DFT results

compound  case  method  remark  surface energy σ (mean of both faces) [J m-2]  ΔE vs. bulk monoclinic (P21/c) [meV per cation]  absolute difference in E_vac between the top and bottom surfaces [eV]
unsupported (112) nanosheet comprising 8 cationic layers of t-HfO2 (P42/nmc)  clean slab, indexed to a 3.6 × 3.6 × 5.2 Å bulk cell  r2SCAN on r2SCAN+rVV10 geometries  not checked against measurements; it may have no barrier to the lower form; only metastable  1.83  667.9  0.03